First-principles data

| Formula | Symmetry | Functional | Result |
|---|---|---|---|
| triclinic La8Co3Pt | P1, No. 1 | DFT-r2SCAN | shortest La–Co bond length 2.30 Å; shortest Co–Pt bond length 2.69 Å; shortest La–Pt bond length 2.81 Å |
| RbNaAl2Br8 | R-3 | r²SCAN+rVV10 | shortest Al–Br bond length 2.30 Å; shortest Na–Br bond length 2.96 Å; shortest Rb–Br bond length 3.75 Å |
| monoclinic RbCrP2Se5S2 | C2, No. 5 | r²SCAN+rVV10 | shortest P–S bond length 2.03 Å; shortest P–Se bond length 2.18 Å; shortest Cr–S bond length 2.41 Å; shortest Rb–Se bond length 3.37 Å |
| monoclinic C12H8N4S4Zn | C2/c, No. 15 | r²SCAN+rVV10 | shortest C–H bond length 1.08 Å; shortest C–N bond length 1.18 Å; shortest C–C bond length 1.38 Å; shortest C–S bond length 1.60 Å; shortest Zn–N bond length 1.91 Å |
| Cs2AgCu2Br6 | C2/m | r²SCAN+rVV10 | shortest Cu–Br bond length 2.32 Å; shortest Ag–Br bond length 2.69 Å; shortest Cs–Br bond length 3.71 Å |
| orthorhombic WMo2 | Cmmm, No. 65 | DFT-r2SCAN | shortest Mo–Mo bond length 2.73 Å; shortest W–Mo bond length 2.73 Å |
| orthorhombic Ca5NbN5 | Pbcm, No. 57 | DFT-r2SCAN | shortest Nb–N bond length 1.93 Å; shortest Ca–N bond length 2.38 Å |
| monoclinic Rb2Nb3F9 | C2/m, No. 12 | DFT-r2SCAN | shortest Nb–F bond length 2.05 Å; shortest Rb–F bond length 2.70 Å |
| SrZn2Al | Cmcm | DFT-r2SCAN | shortest Zn–Zn bond length 2.59 Å; shortest Zn–Al bond length 2.61 Å; shortest Sr–Al bond length 3.33 Å |
| Cs5PtSb2 | R-3m | r²SCAN+rVV10 | shortest Pt–Sb bond length 2.58 Å; shortest Cs–Pt bond length 3.73 Å; shortest Cs–Sb bond length 3.74 Å; shortest Cs–Cs bond length 3.92 Å |
| trigonal La2AgAuSn2 | P3m1, No. 156 | DFT-r2SCAN | shortest Ag–Sn bond length 2.82 Å; shortest Au–Sn bond length 2.83 Å; shortest La–Au bond length 3.21 Å; shortest La–Ag bond length 3.24 Å |
| monoclinic Rb3PuF6 | C2, No. 5 | r²SCAN+U | shortest Pu–F bond length 2.28 Å; shortest Rb–F bond length 2.72 Å |
| Sr | R-3m | DFT-r2SCAN | shortest Sr–Sr bond length 4.29 Å |
| tetragonal TiVIr2 | P4/mmm, No. 123 | DFT-r2SCAN | shortest Ti–Ir bond length 2.68 Å; shortest V–Ir bond length 2.68 Å |
| monoclinic PuH2Br6 | C2/c, No. 15 | r²SCAN+rVV10 | shortest H–Br bond length 1.44 Å; shortest Pu–Br bond length 2.64 Å |
| Sc2Rh | I4/mcm | DFT-r2SCAN | shortest Sc–Rh bond length 2.78 Å |